Compound	System	Functional	Remark	Result
amorphous mixed oxide of indium, gallium and zinc in the atomic proportions 3:2:1	O atom (bonded to 3 In and 1 Ga at 1.91 to 2.29 Å), pristine, quenched model 7	HSE06 on r²SCAN geometries	such values missed their lab check; a learned potential made the glass	electric quadrupole coupling constant C_Q of the O-17 nucleus 3.29 MHz
amorphous Ga$_2$O$_3$	O atom (bonded to 3 Ga at 1.85 to 1.90 Å), pristine, quenched model 8	r²SCAN	such values missed their lab check; a learned potential made the glass	electric quadrupole coupling constant C_Q of the O-17 nucleus 6.03 MHz; electric field gradient asymmetry parameter 0.26